Simulation summary

reaction Pt(OH)(g) → Pt(g) + OH(g); CCSD(T)//ωB97X-D3(BJ) (remark: not checked against measurements; a ground state's spin is unsure); bond dissociation energy at 0 K 3.07 eV
loss of NH₃ from Fe(CO)₄(NH₃) to give Fe(CO)₄ in the gas phase; B2GP-PLYP-D3(BJ)//ωB97X-D3(BJ) (remark: not checked against measurements; the double hybrid and the other functionals disagree; a ground state's spin is unsure; spin-contaminated); bond dissociation energy at 0 K 2.28 eV
the gas-phase dissociation n-C4H10 → nBu + H, parent molecule: butane; B2GP-PLYP-D3(BJ)//ωB97X-D3(BJ) (remark: not checked against measurements); bond dissociation energy at 0 K 4.20 eV
Cl atom loss from gaseous SiHClBr₂ to form SiHBr₂; ωB97M-V//ωB97X-D3(BJ) (remark: not checked against measurements); bond dissociation energy at 0 K 4.68 eV
the gas-phase dissociation CF3CO → CF3 + CO, parent molecule: trifluoroacetyl radical; r2SCAN-D4//ωB97X-D3(BJ) (remark: not checked against measurements); bond dissociation energy at 0 K 0.44 eV
gas-phase dissociation SnH3Me → SnH2Me + H; PBE0-D3(BJ)//ωB97X-D3(BJ) (remark: not checked against measurements); bond dissociation energy at 0 K 3.11 eV
F atom loss from gaseous MoF₃Cl to form MoF₂Cl; B2GP-PLYP-D3(BJ)//ωB97X-D3(BJ) (remark: not checked against measurements); bond dissociation energy at 0 K 4.57 eV
the gas-phase dissociation SiMe2(OSiH3) → SiMe2 + SiH3O; CCSD(T)//ωB97X-D3(BJ) (remark: not checked against measurements); bond dissociation energy at 0 K 4.59 eV
gas-phase dissociation InMe2(NCO) → InMe2 + NCO; CCSD(T)//ωB97X-D3(BJ) (remark: not checked against measurements); bond dissociation energy at 0 K 4.25 eV
gas-phase dissociation BMe(NMe3) → BMe + NMe3; ωB97M-V//ωB97X-D3(BJ) (remark: not checked against measurements); bond dissociation energy at 0 K 0.50 eV
gas-phase dissociation Zn(SMe)2 → Zn(SMe) + SMe; CCSD(T)//ωB97X-D3(BJ) (remark: not checked against measurements); bond dissociation energy at 0 K 3.39 eV
the gas-phase dissociation SiH3(NH2) → SiH3 + NH2; B2GP-PLYP-D3(BJ)//ωB97X-D3(BJ) (remark: not checked against measurements); bond dissociation energy at 0 K 4.31 eV
gas-phase dissociation AgCl(CNMe) → AgCl + CNMe, CNMe: methyl isocyanide; r2SCAN-D4//ωB97X-D3(BJ) (remark: not checked against measurements); bond dissociation energy at 0 K 1.87 eV
the gas-phase dissociation BMe2(OSiMe3) → BMe(OSiMe3) + CH3; PBE0-D3(BJ)//ωB97X-D3(BJ) (remark: not checked against measurements); bond dissociation energy at 0 K 4.19 eV
the gas-phase dissociation In(MeCp)Me2 → InMe2 + MeCp; ωB97M-V//ωB97X-D3(BJ) (remark: not checked against measurements); bond dissociation energy at 0 K 2.50 eV
H atom loss from gaseous RhH(CO)₃ to form Rh(CO)₃; PBE0-D3(BJ)//ωB97X-D3(BJ) (remark: not checked against measurements); bond dissociation energy at 0 K 2.91 eV